{"compound": "PbSnBrCl₃", "space_group": "Cmcm", "method": "r2SCAN+rVV10", "formation energy from the elements [eV per atom]": -1.1}
{"compound": "CsMgZnCl₅", "space_group": "C2/c", "method": "r2SCAN+rVV10 shifted to the HSE06 gap", "refractive index at 589 nm for light polarized at 24° to a": 1.69, "nb(589 nm)": 1.71, "n (λ = 589 nm, E at 45° to c)": 1.72}